- rhombohedral MoZr4N5 (space group R-3m, rhombohedral), on the lattice of Ti4MoN5: PW91 D(E) averaged from about 0.2 eV below to about 0.2 eV above EF 0.307 states/eV per atom
- orthorhombic HfCa2O4 (space group Pbam, orthorhombic): SCAN (remark: doubtful: it includes the strain energy of another functional's geometry) formation enthalpy -3.62 eV/atom
- In3ScO6 (space group R32): PBE effective mass of electrons 0.27 m₀
- orthorhombic SnZrSr2O6 (space group Pmna, orthorhombic): SevenNet-l3i5 (machine-learned potential) (remark: without LO-TO splitting) highest phonon wavenumber at q = 0 (without LO–TO splitting) 790 1/cm
- zinc-blende SiGe (space group F-43m, cubic): HSE06 calculated energy gap 1.19 eV [measured: Si0.5Ge0.5 (alloy, amorphous): optical gap 1.43 eV (film, hydrogenated a-Si,Ge:H, about 50 at.% Ge, magnetron sputtered, Tauc plot)]
- hexagonal Al3Ir (space group P-6m2, hexagonal): PBE θD from the mean sound velocity 286.4 K
- BaTiO3 (space group C2221), +0.8% biaxial strain in the (001) plane: PBEsol directionally averaged hole effective mass (harmonic mean) 1.864 m₀, strain energy per atom 1.257 meV/atom, average of the two in-plane principal stresses (tension taken as positive) 2.216 GPa
- orthorhombic BiTlBr4 (space group Cmmm, orthorhombic): PBE effective mass of electrons 0.39 m₀
- orthorhombic VTa3C4 (space group Pmmm, orthorhombic): LDA volume per atom 10.3 Å³/atom
- tetragonal NiTaGe2 (space group I4/mmm, tetragonal): PET-OMat-S (machine-learned potential) single-crystal elastic constant C11 148.8 GPa, single-crystal elastic constant C12 168.8 GPa, single-crystal elastic constant C13 101.8 GPa, single-crystal elastic constant C33 208.7 GPa, single-crystal elastic constant C44 17.06 GPa
- orthorhombic AlTl2In3Sb6 (space group C222, orthorhombic): SevenNet-0 (machine-learned potential) (remark: without LO-TO splitting) highest phonon wavenumber at q = 0 (without LO–TO splitting) 255 1/cm
- trigonal AlCoIr2 (space group P3m1, trigonal): revTPSS (remark: doubtful) magnetic moment per atom 0.32 μ_B/atom
- orthorhombic NbOS (space group Cmmm, orthorhombic), at 6 GPa: PBE volume per atom 15.1 Å³/atom
- cubic Si3C5 (space group P-43m, cubic), -0.75% biaxial strain in the (001) plane: GW (G0W0 from PBE) calculated lowest direct bandgap 2.136 eV
- trigonal LiNaS2 (space group P3m1, trigonal), -0.75% biaxial strain in the (0001) plane: PET-OMat-S (machine-learned potential) strain energy per atom 0.594 meV/atom, average of the two in-plane principal stresses (tension taken as positive) -0.661 GPa
- Bi2InSbTe6 (space group R3m), +2.4% biaxial strain in the (0001) plane: PBE+D3(BJ) (remark: doubtful: the gap is so narrow that the bands may be crossed or inverted) calculated lowest direct bandgap 0.270 eV
- TiWMoAl (space group F-43m): SevenNet-l3i5 (machine-learned potential) lowest optical phonon frequency at Γ (imaginary shown as negative) 134.6 1/cm
- rhombohedral BiSbSe3 (space group R3m, rhombohedral): PBE+D3 calculated energy gap 0.00 eV
- Ga2SeS, free-standing 2D crystal, -1% uniaxial strain along a shortest lattice vector: PET-OMat-S (machine-learned potential) strain energy per atom 0.707 meV/atom, uniaxial stress as force per unit width (positive for tension) -0.734 N/m
- tetragonal Zn3Sb2 (space group P42/nmc, tetragonal): PBE density 5.680 g/cc, mean nearest-neighbour distance 2.663 Å, unit-cell edge length a 9.160 Å, lattice parameter c 12.26 Å, average Sb-site bond length (first coordination sphere) 2.726 Å [measured: Zn3Sb2 (orthorhombic): density 6.33 g/cm³]
- Ti2SSe3, free-standing 2D crystal, -0.75% uniaxial strain in its plane, at right angles to a shortest lattice vector: LDA in-plane strain perpendicular to the loading direction 0.138 %
- rhombohedral HfPbLa2O6 (space group R-3, rhombohedral), at 3 GPa: PBEsol unit-cell edge length a 6.104 Å, lattice parameter c 14.32 Å, density 8.188 g/cc, mean nearest-neighbour distance 2.158 Å
- monoclinic SnNiIn3 (space group Cm, monoclinic): PET-OMat-S (machine-learned potential) (remark: without LO-TO splitting) highest phonon wavenumber at q = 0 (without LO–TO splitting) 201 1/cm
- monoclinic PdNi3Si4 (space group Pm, monoclinic), -1.2% uniaxial strain along [010]: PBEsol unit-cell edge length a 5.241 Å, unit-cell edge length b 3.352 Å, lattice parameter c 5.699 Å, density 6.548 g/cc, mean nearest-neighbour distance 2.298 Å, minimum first-shell distance around Si 2.235 Å